DFT results

* Cu4 Zn1(110) (No. 87), 8.2 Å thick layer: GGA-PBE WF 4.25 eV
* Ru2 Ta1 V1(110) (No. 123), 8.3 Å thick layer: rSCAN WF 4.84 eV
* Li1 Mg2 Sn1(010) (No. 8), 6.7 Å thick layer: GGA-PBEsol WF 3.81 eV
* ordered MoTe1.5Se0.5, ultrathin sheet: HSE (remark: doubtful: this k-mesh is coarse for a metal) WF 4.45 eV
* ZrBrCl (P4/nmm), (100) surface, 9.3 Å film: GGA-PBE WF 3.73 eV
* Al2 Cu1 Ni1(110) (No. 123), 6.2 Å thick layer: LDA WF 4.81 eV
* Ni1 W2(110) (No. 139), 9.0 Å thick layer: GGA-PBEsol WF 5.10 eV
* C2 Ta1 Zr1(10-10) (No. 166), 3.7 Å thick layer: GGA-PBE WF 3.16 eV
* Fe1 Mn1 Ni1 Pd1(110) (No. 99), 3.8 Å thick layer: GGA-PBEsol WF 4.64 eV
* orthorhombic PtSi(001), 9.0 Å thick layer: GGA-PBE WF 4.80 eV [experimental value: PtSi (Pnma): work function 4.97 eV]
* Ir1 Ni1 Si2(100) (No. 31), 3.5 Å thick layer: GGA-PBE WF 4.55 eV
* Li2 Si1(11-20) (No. 166), 8.6 Å thick layer: r²SCAN WF 3.24 eV